DFT results

[transition-state theory on HSE06-D3(BJ)//r²SCAN+rVV10] amorphous HfO2 with 6.7 OH per nm², reaction [C3H3N2]H* + HfCl4 → [C3H3N2]HfCl3* + HCl at a full inhibitor layer of imidazole (bound by imidazole + OH* → C3H3N2* + H2O; 3.3 per nm²), 1.19 nm² cell, gas at 10 Pa (remark: not checked against measurements; an unconfirmed saddle; one patch of a glass that a learned potential made; with estimated vibrations): log10 of the net rate per site in s⁻¹, ignoring competing reactions (150 °C) = -14.3, log10 of the net rate per site in s⁻¹, ignoring competing reactions (250 °C) = -9.0, log10 of the net rate per site in s⁻¹, ignoring competing reactions (350 °C) = -5.5